Computed values

| Formula | Space group | Functional | Result |
|---|---|---|---|
| SrCaZnSb2 | #36 | DFT-HSE06 | computed smallest direct band-gap energy E_g,dir 0.91 eV; computed band gap with SOC 0.42 eV; computed minimum vertical band gap in the presence of SOC 0.74 eV |
| K2RhBr2Cl4 | #139 | r2SCAN+rVV10 | mean atoms-in-molecules (AIM) basin volume for K 21.2 Å³; mean atoms-in-molecules (AIM) basin volume for Rh 13.0 Å³; mean atoms-in-molecules (AIM) basin volume for Br 31.9 Å³; mean atoms-in-molecules (AIM) basin volume for Cl 28.4 Å³ |
| Sc3Pt2Zn9 | #71 | DFT-r2SCAN | avg. Bader charge (Sc) 1.59 e; avg. Bader charge (Pt) -1.36 e; avg. Bader charge (Zn) -0.23 e |
| Ca3In | #194 | DFT-r2SCAN | avg. Bader charge (In) -2.88 e |
| LaCuBi2 | #129 | r2SCAN+rVV10 | 5d-projected electron count per La site in the occupied bands 2.2; 4f-projected electron count per La site in the occupied bands 0.2; centroid of the occupied La 4f PDOS (E_F = 0) -1.49 eV; 3d-projected electron count per Cu site in the occupied bands 9.8; centroid of the occupied Cu 3d PDOS (E_F = 0) -3.12 eV; 6s-projected electron count per Bi site in the occupied bands 1.7 |
| RbAuCl2 | #194 | r2SCAN+rVV10 | m_e* (∥ ab) 1.0 m₀; m_e*[001] 0.47 m₀ |
| TbAu2Al2 | P4/nmm | DFT-r2SCAN | first-neighbor distance r(Au–Al) 2.46 angstrom; first-neighbor distance r(Tb–Al) 3.29 angstrom |
| YRuIn3 | #221 | DFT-r2SCAN | first-neighbor distance r(Ru–In) 2.85 angstrom; d_NN(In–In) 2.98 angstrom; first-neighbor distance r(Y–In) 3.11 angstrom |
| LaMnN2 | #1 | DFT-r2SCAN | single-crystal elastic constant C44 66.3 GPa; single-crystal elastic constant C55 63.9 GPa; single-crystal elastic constant C66 57.4 GPa; single-crystal elastic constant C14 -3.2 GPa; single-crystal elastic constant C15 2.4 GPa; single-crystal elastic constant C16 1.4 GPa |
| MgMn2Br6 | #12 | r2SCAN+U+rVV10 | single-crystal elastic constant C11 28.2 GPa; single-crystal elastic constant C12 14.3 GPa; single-crystal elastic constant C13 19.5 GPa; single-crystal elastic constant C22 61.3 GPa; single-crystal elastic constant C23 12.4 GPa; single-crystal elastic constant C33 35.6 GPa |
| Mg13Ag3 | #187 | DFT-r2SCAN | single-crystal elastic constant C11 84.5 GPa; single-crystal elastic constant C12 34.8 GPa; single-crystal elastic constant C13 23.7 GPa; single-crystal elastic constant C33 107 GPa; single-crystal elastic constant C44 31.9 GPa |
| BiIn3S4 | #9 | r2SCAN+rVV10 | 6s-projected electron count per Bi site in the occupied bands 1.8; normalized first moment of the occupied Bi 6s projected density of states about the VBM -9.97 eV; 6p-projected electron count per Bi site in the occupied bands 2.8; normalized first moment of the occupied Bi 6p projected density of states about the VBM -2.26 eV; 5s-projected electron count per In site in the occupied bands 1.1; normalized first moment of the occupied In 5s projected density of states about the VBM -5.39 eV |
| ScFeCo2Sb2 | #31 | DFT-r2SCAN | ΔE_f -0.3 eV atom⁻¹ |
| Tl2GeOS2 | P-1 | r2SCAN+rVV10 shifted to the HSE06 gap | static index of refraction (electronic only) 2.49; optical dielectric constant 6.20; optical constant n at 589 nm 2.68; birefringence in the long-wavelength limit 0.136; birefringence (λ = 589 nm) 0.152; Abbe's number 9.4 |
| La6CrSn2S14 | #1 | r2SCAN shifted to the HSE06 gap | computed onset energy in excess of the band gap E_g 0.19 eV; absorption threshold for vertical transitions at α = 10 μm⁻¹ 4.12 eV; linear absorption coefficient (direct transitions, 589 nm) 0.00 per μm; ideal solar conversion efficiency of a 0.5 micron thick PV cell without phonon-assisted absorption 14.6 % |
| V6CoRh | #200 | DFT-r2SCAN | 3d-projected electron count per V site in the occupied bands 4.0; centroid of the occupied V 3d PDOS (E_F = 0) -1.87 eV; 3d-projected electron count per Co site in the occupied bands 7.8; centroid of the occupied Co 3d PDOS (E_F = 0) -2.33 eV; 4d-projected electron count per Rh site in the occupied bands 8.2; centroid of the occupied Rh 4d PDOS (E_F = 0) -3.91 eV |
| PrRh2Ge2 | I4/mmm | DFT-r2SCAN | 400–700 nm absorption cross section per volume of a sphere in water in the small-particle limit 18 μm²/μm³; 700–1350 nm absorption cross section per volume of a sphere in water in the small-particle limit 6.2 μm²/μm³ |
| Sc2In3 | P4/m | DFT-r2SCAN | rigidity modulus 41.7 GPa; Young's modulus E 104 GPa; Poisson coefficient 0.25; theoretical density 6.39 g/cm3; hydrostatic bulk modulus 68.7 GPa; universal anisotropy index A^U 0.24 |
| C7H4AgBrO3 | #14 | r2SCAN+rVV10 | single-crystal elastic constant C44 6.7 GPa; single-crystal elastic constant C55 5.1 GPa; single-crystal elastic constant C66 13.6 GPa; single-crystal elastic constant C15 -0.9 GPa; single-crystal elastic constant C25 -2.6 GPa; single-crystal elastic constant C35 -8.5 GPa |
| C10H5BrO3 | #2 | r2SCAN+rVV10 | mean atoms-in-molecules (AIM) basin volume for C 9.1 Å³; mean atoms-in-molecules (AIM) basin volume for H 5.8 Å³; mean atoms-in-molecules (AIM) basin volume for O 16.4 Å³; mean atoms-in-molecules (AIM) basin volume for Br 33.7 Å³ |
| Sc6Co2Al | #71 | DFT-r2SCAN | electronic DOS at the Fermi energy 0.85 per eV per atom |
| PbLaO2(NO3) | #8 | r2SCAN+rVV10 | 4f-projected electron count per La site in the occupied bands 0.2; normalized first moment of the occupied La 4f projected density of states about the VBM -1.42 eV; 2p-projected electron count per N site in the occupied bands 1.8; normalized first moment of the occupied N 2p projected density of states about the VBM -9.09 eV; 2p-projected electron count per O site in the occupied bands 4.6; normalized first moment of the occupied O 2p projected density of states about the VBM -2.94 eV |
| Mg2Pd8As | #71 | DFT-r2SCAN | magnitude of e²qQ/h at the As site 81.7 MHz; highest pure quadrupole resonance frequency of arsenic 42.7 MHz |
| SrGa2UBr8 | #10 | r2SCAN+U | electron band mass 30.00 m₀ |